Computed values

- Sn at the Σ3 (111) symmetric tilt boundary about [1-10] in bcc W, substitutional at W site, 2.87 solute atoms/nm²: LAK + Landauer transport (remark: the same calculation in r2SCAN missed its lab check on pure metals' clean boundaries; may not be converged) solute-induced increase in specific grain boundary resistance 0.28 fΩ m², RA 1.95 fΩ m², mean electron reflection probability 59.0 %, Landauer conductance per unit area 0.3022 ×10¹⁵ S/m²
- P at the Σ19 (331)[1-10] symmetric-tilt GB of fcc Cu, substitutional at Cu site, 0.9 solute atoms/nm²: LAK + Landauer transport (remark: the same calculation in r2SCAN missed its lab check on pure metals' clean boundaries; may not be converged) solute-induced increase in specific grain boundary resistance 0.047 fΩ m², RA 0.311 fΩ m², mean electron reflection probability 26.4 %, Landauer conductance per unit area 0.8483 ×10¹⁵ S/m²
- O at the Σ5 [001] symmetric tilt grain boundary with (310) boundary plane in fcc Ir, interstitial solute, areal density 1.07 nm⁻²: r²SCAN + Landauer transport (remark: this method missed its lab check on pure metals' clean boundaries; may not be converged) solute-induced increase in specific grain boundary resistance -0.041 fΩ m²
- Ni in the Σ11 (113) symmetric grain boundary with a [1-10] tilt axis in bcc Mo, substitutional at Mo site, 1.01 solute atoms/nm²: r²SCAN + Landauer transport (remark: this method missed its lab check on pure metals' clean boundaries; may not be converged) solute-induced increase in specific grain boundary resistance 0.046 fΩ m², RA 0.903 fΩ m², mean electron reflection probability 52.4 %, Landauer conductance per unit area 0.5801 ×10¹⁵ S/m²
- Ru-for-Ni substitution at the (101) twin boundary of MnP-structure NiSi, 1.98 at/nm² of solute: r²SCAN + Landauer transport (remark: this method missed its lab check on pure metals' clean boundaries; a lower structure may exist; the solute hardly binds there; the solute's site lies off the boundary plane; may not be converged) solute-induced increase in specific grain boundary resistance 0.92 fΩ m², RA 2.59 fΩ m², mean electron reflection probability 61.9 %, Landauer conductance per unit area 0.2384 ×10¹⁵ S/m²
- Ag guest atoms at the symmetric (11-24)[1-100] tilt boundary of hcp Ru, substitutional at Ru site, 3.1 solute atoms/nm²: r²SCAN + Landauer transport (remark: this method missed its lab check on pure metals' clean boundaries; may not be converged) solute-induced increase in specific grain boundary resistance -0.061 fΩ m², RA 0.682 fΩ m², mean electron reflection probability 54.6 %, Landauer conductance per unit area 0.8004 ×10¹⁵ S/m²
- Co substituting for Al at the Σ9 (221)[1-10] symmetric tilt grain boundary in CsCl-type RuAl, 3.75 solute atoms per nm²: r²SCAN + Landauer transport (remark: this method missed its lab check on pure metals' clean boundaries; what a magnetic solute adds depends strongly on the functional; may not be converged) solute-induced increase in specific grain boundary resistance 0.367 fΩ m², RA 1.22 fΩ m², mean electron reflection probability 62.6 %, Landauer conductance per unit area 0.5145 ×10¹⁵ S/m²
- S at the Σ9 symmetric tilt GB in fcc Rh with boundary plane (114) and tilt axis [1-10], substitutional at Rh site, 3.26 solute atoms/nm²: r²SCAN + Landauer transport (remark: this method missed its lab check on pure metals' clean boundaries; the solute changed the boundary's structure; may not be converged) solute-induced increase in specific grain boundary resistance 0.133 fΩ m², RA 0.542 fΩ m², mean electron reflection probability 56.2 %, Landauer conductance per unit area 1.037 ×10¹⁵ S/m²